In2Cd6TlLi3Te4Se8 (space group P-4) | r²SCAN+rVV10 | magnetization M 0.0 Bohr magnetons per atom
Pt4CaB (space group P6/mmm) | r²SCAN | magnetization M 0.0 Bohr magnetons per atom
IrSc2Bi3O9 (space group P-3) | HSE06+D3 | magnetization M 0.0 Bohr magnetons per atom
ordered KTa0.5Nb0.5O3 (space group Cm) | r²SCAN | magnetization M 0.0 Bohr magnetons per atom